First-principles data

| Crystal | Symmetry | Method | E_form [eV per atom] |
|---|---|---|---|
| HfSn2S4Se2 | P-3m1 | optB88-vdW | -0.86 |